{"formula": "IrRh2", "sg": "P-3m1, #164", "xc": "DFT (r2SCAN)", "DOS at the Fermi level (SOC included) [per eV per atom]": 1.06, "cohesive energy with SOC [eV per atom]": 5.66}
{"formula": "NiAuSn", "sg": "Pnma", "xc": "DFT (r2SCAN)", "DOS at the Fermi level (SOC included) [per eV per atom]": 0.43}